Computed values

RbAu4In2 (101) [I4/mcm], 12.1 Å thin film / PBEsol / surface energy: 0.69 J/m²
ZrAs2 [Pnma], (010) surface, 5.5 Å film / PET-MAD-S 1.6 (machine-learned potential) / surface energy: 1.31 J/m²